nickel monosilicide (Pnma), MnP-type, b < a < c, uniaxial tension along [110], all other stress components relaxed; r²SCAN (remark: not well converged with the k-mesh, so an early peak may not be real); true stress σ at a tensile strain of 1%: 3.00 GPa; true stress σ at a tensile strain of 2.5%: 6.97 GPa; true stress σ at a tensile strain of 5%: 12.1 GPa; true stress σ at a tensile strain of 7.5%: 16.3 GPa; true stress σ at a tensile strain of 10%: 18.9 GPa; true stress σ at a tensile strain of 12.5%: 20.0 GPa